Bi2 Te3 [R3m] by HSE06+D3(BJ) (remark: doubtful: it includes the strain energy of another functional's geometry) -> energy difference ΔE with respect to the R3̄m phase 19.81 meV/atom
Ba3 S2 Se4 Sr3 [C2] by HSE06 -> calculated band gap 3.0 eV
ScInNb2O8 [P2] by TASK -> calculated band gap 4.4 eV
Ag1 F5 Fr1 [C2/m] by r2SCAN+SOC (remark: doubtful: it includes the strain energy of another functional's geometry) -> ΔH_f -1.7 eV atom⁻¹
Ge1 Hg1 Sr2 [Fm3̄m] by PET-OMAD-S (machine-learned potential) -> cell volume per atom 29 Å³/atom
Mo2 V5 [I4/mmm], pressurized to 2.5 GPa by r2SCAN -> electronic density of states near the Fermi level (within about 0.2 eV) 1.174 states/eV per atom
Fe5In [P-3m1] by SOGGA11 -> ΔH_f 0.1 eV atom⁻¹
As1 Cd2 Sb3 Si2 [C2] by PET-OMat-S (machine-learned potential) -> cell volume per atom 30 Å³/atom
N2 O3 Sc4 [C2/m] by MACE-MPA-0 (machine-learned potential) -> bulk modulus B 146 GPa
Hf2TaSe3Te3 [P3m1] by optB88-vdW -> electronic density of states near the Fermi level (within about 0.2 eV) 0.427 states/eV per atom
Al3 Ru1 [P4/nmm] by r2SCAN -> cell volume per atom 14 Å³/atom
Hf1 Se1 Te1 [P6₃mc] by r2SCAN+D3(BJ) (remark: without LO-TO splitting) -> highest phonon wavenumber at q = 0 (without LO–TO splitting) 209 cm^-1
Cu3 Hf1 Se4 [P4̄3m] by PBEsol -> cell volume per atom 22 Å³/atom
Au1 La1 Pd1 Zn1 [R3m] by PBEsol -> electronic density of states near the Fermi level (within about 0.2 eV) 0.493 states/eV per atom, average v_F 5.727 10⁵ m/s, modulus of rigidity (Hill average) 31.72 GPa, E_Hill 85.31 GPa, stiffness matrix element C11 148.4 GPa, stiffness matrix element C12 76.51 GPa
Mg4S3Te [Cm] by PBEsol -> conduction-band effective mass 0.25 m₀
Ag1 Cu3 Nb6 [Amm2], -2.25% biaxial strain parallel to (010) by PET-OMat-S (machine-learned potential) -> lowest optical-branch frequency at the BZ center (negative for an imaginary mode) 32.14 cm^-1
Ca1 Ga6 Pd1 [P4/mmm] by HSE06 (remark: without LO-TO splitting) -> highest phonon wavenumber at q = 0 (without LO–TO splitting) 257 cm^-1
BiSbTe5 [Cm] by rVV10 -> calculated band gap 0.2 eV
Fe2BiSbO8 [Immm], +2.4% uniaxial strain along [100], other dimensions held by TASK -> largest atomic spin magnetic moment 4.260 Bohr magnetons
Se4 Sn1 Zn2 [I4̄], pressurized to 6 GPa by DD-RSH-CAM -> calculated minimum direct band gap 2.125 eV
I1 La3 O4 [P4/mmm] by AM05 -> average high-frequency dielectric constant 4.677, directionally averaged long-wavelength refractive index 2.163, birefringence (n_e − n_o) -0.163
Na2 S1 Se5 Tl2 [Cm] by LDA -> conduction-band effective mass 0.26 m₀
As4 Cd1 Ge2 Mg1 [I4̄], pressurized to 2 GPa by vdW-DF2 -> cell volume per atom 27 Å³/atom
A-type Y₂O₃ by HSE06 -> calculated band gap 5.8 eV [experiment: Y2O3 (Ia-3): band gap 5.6 eV (approximate value)]
Mg4 S2 Se1 Te1 [I4̄2m] by SevenNet-l3i5 (machine-learned potential) -> ΔH_f -1.2 eV atom⁻¹
Hg1 I1 O2 Sb1 [P2₁/m] by r2SCAN+D3(BJ) -> cell volume per atom 23 Å³/atom
FrAgO2 [Cmcm] by PBEsol -> bulk modulus B 29 GPa
Ruddlesden–Popper Sr₃Ti₂O₇ [I4/mmm], applied [100]–[001] shear of +1.5% by mTASK -> calculated minimum direct band gap 3.191 eV
Cr1 Mo4 [I4/m] by PBEsol -> stiffness matrix element C33 492.9 GPa, stiffness matrix element C44 102.0 GPa, ν (Hill average) 0.309, polycrystalline longitudinal elastic wave velocity v_l 6.640 km s⁻¹, transverse elastic wave velocity in the polycrystal 3.493 km s⁻¹, Debye temperature from elastic wave velocities 476.2 K
Nb2 Ni3 Pt1 [C2] by PBEsol -> cell volume per atom 13 Å³/atom
Po1 Se2 [C2/m] by HSE06+D3(BJ) -> calculated band gap 0.9 eV
Mg2ScZn [P4mm] by PBEsol -> stiffness matrix element C33 66.12 GPa, stiffness matrix element C44 50.05 GPa, Drude plasma energy ħω_p averaged over directions 4.780 eV, intraband plasma energy for polarisation parallel to the basal plane 5.007 eV, Drude plasma energy ħω_p along the c axis 4.291 eV, direction-averaged resistivity scaling figure of merit (ρ_0λ) 11.15 10⁻¹⁶ Ω m²